* Ta5Nb3 (Im-3m): PBEsol (remark: doubtful) density of states within about 0.2 eV of the Fermi energy 1.424 states/eV per atom
* Te (Pm-3m), under an applied pressure of 1.5 GPa: r2SCAN density of states within about 0.2 eV of the Fermi energy 0.523 states/eV per atom, mean Fermi velocity ⟨v_F⟩ 16.63 10⁵ m/s
* Ru3NiGe4 (Pm): BEEF-vdW density of states within about 0.2 eV of the Fermi energy 0.496 states/eV per atom
* PrLi2In (Fm-3m): PBEsol density of states within about 0.2 eV of the Fermi energy 1.930 states/eV per atom, mean Fermi velocity ⟨v_F⟩ 0.671 10⁵ m/s, spin polarization ratio near the Fermi energy 81.07 %, G_VRH 30.22 GPa, E_VRH 71.92 GPa, C11 75.21 GPa
* VPd7 (Fm-3m): vdW-DF-cx density of states within about 0.2 eV of the Fermi energy 1.469 states/eV per atom, spin polarization ratio near the Fermi energy 35.63 %, largest atomic spin magnetic moment 1.589 Bohr magnetons
* Y2CS (R-3m): optB88-vdW density of states within about 0.2 eV of the Fermi energy 0.063 states/eV per atom
* Nb4GaC2 (R-3m): HSE06 density of states within about 0.2 eV of the Fermi energy 0.351 states/eV per atom
* Nb5O2 (I4/mmm): HISS density of states within about 0.2 eV of the Fermi energy 0.421 states/eV per atom
* FeCo3Ge (Cmcm), under an applied pressure of 6 GPa: PBEsol density of states within about 0.2 eV of the Fermi energy 0.695 states/eV per atom, spin polarization ratio near the Fermi energy -32.37 %, largest atomic spin magnetic moment 2.654 Bohr magnetons
* VPt2S6 (P-3m1), under an applied pressure of 2 GPa: OFR2 density of states within about 0.2 eV of the Fermi energy 0.307 states/eV per atom, spin polarization ratio near the Fermi energy 68.00 %, largest atomic spin magnetic moment 1.334 Bohr magnetons
* Pd3Sn4 (C2/m): r2SCAN density of states within about 0.2 eV of the Fermi energy 0.336 states/eV per atom
* Hf4MoWPb2 (P4/mmm), (100) plane strained biaxially by +3%: PBEsol density of states within about 0.2 eV of the Fermi energy 0.532 states/eV per atom, avg. in-plane stress (+ = tension) 3.513 GPa
* CrIr3 (Pm-3m): WC density of states within about 0.2 eV of the Fermi energy 0.728 states/eV per atom, mean Fermi velocity ⟨v_F⟩ 5.697 10⁵ m/s, spin polarization ratio near the Fermi energy 40.12 %, largest atomic spin magnetic moment 1.634 Bohr magnetons
* TiWSe4 (P2/m), same cell size and shape as HfWSe4: SG4 density of states within about 0.2 eV of the Fermi energy 0.676 states/eV per atom
* Co5Pd2Ni (R3m): r2SCAN (remark: doubtful: the average over energy may be far from the value at the Fermi level itself, and can even change the other way) density of states within about 0.2 eV of the Fermi energy 0.906 states/eV per atom
* Hg7In (Fm-3m): r2SCAN density of states within about 0.2 eV of the Fermi energy 0.187 states/eV per atom, C11 26.03 GPa, C12 20.71 GPa, C44 4.91 GPa
* TiWMoCo (Imm2), on the lattice of TiNbMoCo: HSE06 density of states within about 0.2 eV of the Fermi energy 0.559 states/eV per atom, spin polarization ratio near the Fermi energy 24.02 %, largest atomic spin magnetic moment 1.959 Bohr magnetons
* Ti2ScN (R-3m): PBEsol density of states within about 0.2 eV of the Fermi energy 1.133 states/eV per atom, mean Fermi velocity ⟨v_F⟩ 1.792 10⁵ m/s, G_VRH 58.98 GPa, E_VRH 152.5 GPa, C11 273.0 GPa, C12 60.80 GPa
* HfZrTi2Mn2Ru2 (P-4m2): WC density of states within about 0.2 eV of the Fermi energy 0.809 states/eV per atom, largest atomic spin magnetic moment 0.410 Bohr magnetons
* L12 TiCo3 (Pm-3m), -1.5% uniaxial strain along [111]: PBEsol (remark: doubtful) density of states within about 0.2 eV of the Fermi energy 1.305 states/eV per atom, spin polarization ratio near the Fermi energy -20.35 %, largest atomic spin magnetic moment 0.202 Bohr magnetons, ΔE vs. the undeformed cell -4.972 meV atom⁻¹, uniaxial stress (+ tensile, − compressive) -3.987 GPa
* Mo5Pd (P4/mmm), on the lattice of Ta5Pd: revTPSS density of states within about 0.2 eV of the Fermi energy 1.205 states/eV per atom
* Nb2CoNi2Si4 (P3m1): r2SCAN density of states within about 0.2 eV of the Fermi energy 0.530 states/eV per atom
* Ni2B (I4/mcm), +1% uniaxial strain along [001]: HSE06 density of states within about 0.2 eV of the Fermi energy 0.360 states/eV per atom
* Zr6CBi (R-3): AM05 density of states within about 0.2 eV of the Fermi energy 0.739 states/eV per atom